Calculated properties

Task: estimate the r²SCAN result for a (100)-oriented YGe surface (No. 62) (terminated by Y over Ge).
Answer: vertical relaxation of surface yttrium (negative towards the centre of the slab) -0.24 Å

Q: What does r²SCAN give for a (013)-oriented AlMnGe surface (No. 62) (terminated by AlMnGe over AlMnGe)?
A: The vertical relaxation of surface aluminum (negative towards the centre of the slab) is 0.13 Å and the vertical relaxation of surface manganese (negative towards the centre of the slab) is -0.01 Å.